DFT results

| formula | symmetry | system | method | remark | result |
|---|---|---|---|---|---|
| FePd2Cu | I4/mmm | - | PET-OMat-S (machine-learned potential) | without LO-TO splitting | highest phonon wavenumber at q = 0 (without LO–TO splitting) 222 cm-1 |
| SnAg2SSe2 | Cmc2_1 | (0 1 0) surface, 10.9 Å thick film | r2SCAN | - | conduction band minimum below the vacuum level 4.8 eV |
| intermetallic CrPd12Bi3 | P4/mmm | - | BEEF-vdW | - | N(E) within ~0.4 eV of EF 0.641 states/eV per atom; near-EF spin polarization 32.63 %; highest spin magnetic moment among all atomic sites 3.459 μ_B |
| Pd2Au2Ag3 | C2/m | (110) surface, 3.7 Å film | r2SCAN | - | surface energy σ 1.4 J m⁻² |
| indium gallium aluminum phosphide In3Ga4AlP8 | Pm | neutral antisite gallium on the indium sublattice (GaIn) (site 1 of 3), 32 atoms per supercell, pure elements as reference | TPSS | doubtful: it includes the strain energy of another functional's geometry | ΔEf -0.6 eV |
| CaMg2PBi | P3m1 | (11-20) surface, 6.7 Å film | r2SCAN | - | surface energy σ 0.7 J m⁻² |
| Cs2RbAsF6 | Fm-3m | (110) surface, 10.0 Å film | PET-MAD-S 1.6+D3(BJ) (machine-learned potential) | - | surface energy σ 0.4 J m⁻² |
| intermetallic TaTiV3W | R3m | - | r2SCAN+SOC | - | N(E) within ~0.4 eV of EF 1.255 states/eV per atom |